First-principles data

| crystal | space group | case | observed | method | enthalpy of formation [eV/atom] |
|---|---|---|---|---|---|
| Cs2HgO2 | I4/mmm | - | - | r²SCAN+rVV10 | -1.20 |
| BeCO3 (beryllium carbonate) | R3c | - | BeCO3 (phase not stated): formation enthalpy = -2.12 eV/atom (298.15 K) | r²SCAN+rVV10 | -1.95 |
| EuNi2As2 | I4/mmm | - | - | r²SCAN | -0.79 |
| KCo2S3 | Cmcm | - | - | r²SCAN | -0.69 |
| ordered Na0.5Li0.5BF4 | Cm | non-spin-polarized | - | GGA-PBE | -2.94 |
| Ti6Fe2Zn | I4/mmm | - | - | r²SCAN+rVV10 | -0.13 |
| 1T-titanium ditelluride | - | - | formation enthalpy = -50.9 kcal/mol | r²SCAN | -0.83 |
| Li2CoSnO4 | P2/c | - | - | r²SCAN+U | -1.91 |
| Na2ZnSnS4 | I-4 | - | - | HSE | -0.94 |
| cubic potassium borohydride | F-43m | - | formation enthalpy = -227 kJ/mol, or -0.392 eV/atom (cubic, 298 K) | GGA-PBE | -0.40 |
| cubic K2PtBr6 | Fm-3m | - | formation enthalpy = -1033.4 kJ/mol (single crystal, 298 K) | r²SCAN | -1.16 |
| Sc7NI12 | R-3 | - | - | r²SCAN+rVV10 | -1.38 |
| SOCl2 (thionyl chloride) | P21/c | - | - | r²SCAN+D4 | -0.69 |
| NdAgAs2 | Pnma | - | - | r²SCAN | -0.91 |
| Nb7B4C4 | Immm | - | - | GGA-PBE | -0.69 |
| Zn(OH)2 | Cm | - | Zn(OH)2 (P212121): formation enthalpy = -641.9 kJ/mol (single crystal, 298 K) | r²SCAN+rVV10 | -1.30 |